1. amorphous In-Ga-Zn oxide (In:Ga:Zn = 5:1:6), O atom (bonded to 2 In and 1 Zn; 3.68 Å from the defect) at an O vacancy holding one H (charge +1; as H on metal; the missing O was bonded to 3 In and 1 Zn; nearest metals Zn at 2.0 Å, In at 2.3 Å, In at 2.4 Å, In at 2.8 Å and In at 2.8 Å): LAK on r2SCAN geometries (remark: such values missed their lab check; a learned potential made the glass) ¹⁷O NMR quadrupolar coupling parameter C_Q 5.11 MHz
2. amorphous In-Ga-Zn oxide (In:Ga:Zn = 4:1:1), O atom (bonded to 1 In and 3 Ga; 3.61 Å from the defect) at interstitial H (charge +1; as a hydroxyl; nearest metals Zn at 2.4 Å, Ga at 2.5 Å, In at 2.6 Å, In at 2.8 Å and In at 2.9 Å): LAK on r2SCAN geometries (remark: such values missed their lab check; a learned potential made the glass) ¹⁷O NMR quadrupolar coupling parameter C_Q -3.17 MHz
3. Ga2O3 in the amorphous state, O atom (bonded to 3 Ga at 1.81 to 1.97 Å) (the higher in coupling of 2 such), defect-free, quenched sample 7: LAK on r2SCAN geometries (remark: such values missed their lab check; a learned potential made the glass) ¹⁷O NMR quadrupolar coupling parameter C_Q 4.35 MHz
4. amorphous In-Ga-Zn oxide (In:Ga:Zn = 1:1:2), O atom (bonded to 2 Ga and 1 Zn at 1.81 to 1.97 Å), defect-free, quenched sample 8: LAK on r2SCAN geometries (remark: such values missed their lab check; a learned potential made the glass) ¹⁷O NMR quadrupolar coupling parameter C_Q 4.45 MHz
5. amorphous gallium-zinc oxide (2:1 Ga:Zn), O atom (of a hydroxyl; neighbours Ga at 2.00 Å (which has 3 O), Zn at 2.07 Å (5 O), Zn at 2.23 Å (4 O); H at 0.986 Å; 0.99 Å from the defect) at interstitial H (charge -1; as a hydroxyl; nearest metals Zn at 2.4 Å, Ga at 2.4 Å, Ga at 2.4 Å, Zn at 2.5 Å and Ga at 2.6 Å): r²SCAN (remark: such values missed their lab check; a learned potential made the glass; metals trap two of the electrons; includes a lasting rearrangement of the glass) ¹⁷O NMR quadrupolar coupling parameter C_Q -4.81 MHz, quadrupolar asymmetry 0.68
6. amorphous indium-zinc oxide (5:1 In:Zn), O atom (bonded to 4 In; 2.70 Å from the defect) at interstitial H (charge -1; as H on metal; nearest metals In at 1.8 Å, In at 2.2 Å, In at 2.8 Å, In at 3.0 Å and In at 3.3 Å): LAK on r2SCAN geometries (remark: such values missed their lab check; a learned potential made the glass; the structure isn't a minimum in HSE06; usually not the lowest form at this charge) ¹⁷O NMR quadrupolar coupling parameter C_Q 1.73 MHz
7. amorphous indium-gallium oxide (2:1 In:Ga), O atom (bonded to 4 In; 2.89 Å from the defect) at interstitial H (charge -1; as a hydroxyl; nearest metals In at 2.4 Å, Ga at 2.4 Å, In at 2.6 Å, In at 2.6 Å and In at 3.1 Å): LAK on r2SCAN geometries (remark: such values missed their lab check; a learned potential made the glass; metals trap two of the electrons, and in HSE06 such forms are almost never as stable as charge +1; includes a lasting rearrangement of the glass; the sign means little, as η is near 1) ¹⁷O NMR quadrupolar coupling parameter C_Q 2.73 MHz
8. amorphous indium-zinc oxide (2:1 In:Zn), O atom (bonded to 2 In and 2 Zn at 2.00 to 2.19 Å), defect-free, quenched sample 5: r2SCAN with semicore states (remark: such values missed their lab check; a learned potential made the glass) ¹⁷O NMR quadrupolar coupling parameter C_Q 2.62 MHz
9. amorphous indium-gallium oxide (1:2 In:Ga), O atom (bonded to 1 In and 2 Ga at 1.86 to 2.06 Å), defect-free, quenched sample 4: r2SCAN with semicore states (remark: such values missed their lab check; a learned potential made the glass) ¹⁷O NMR quadrupolar coupling parameter C_Q 4.49 MHz
10. a-In–Ga–Zn–O with cation ratio In:Ga:Zn = 2:1:1, O atom (bonded to 3 In and 1 Ga at 1.89 to 2.48 Å), defect-free, quenched sample 8: r2SCAN with semicore states (remark: such values missed their lab check; a learned potential made the glass) ¹⁷O NMR quadrupolar coupling parameter C_Q -3.71 MHz
11. amorphous In-Ga-Zn oxide (In:Ga:Zn = 2:3:1), O atom (bonded to 2 Ga and 1 Zn; 2.86 Å from the defect) at an O vacancy holding one H (charge +1; as H on metal; the missing O was bonded to 2 In and 2 Ga; nearest metals Ga at 1.9 Å, In at 2.3 Å, Ga at 2.5 Å, In at 2.8 Å and Ga at 3.6 Å): r²SCAN (remark: such values missed their lab check; a learned potential made the glass) ¹⁷O NMR quadrupolar coupling parameter C_Q 5.67 MHz, quadrupolar asymmetry 0.35
12. a-In–Ga–Zn–O with cation ratio In:Ga:Zn = 3:1:1, O atom (bonded to 4 In at 2.12 to 2.25 Å), defect-free, quenched sample 8: r2SCAN with semicore states (remark: such values missed their lab check; a learned potential made the glass; the sign means little, as η is near 1) ¹⁷O NMR quadrupolar coupling parameter C_Q -3.29 MHz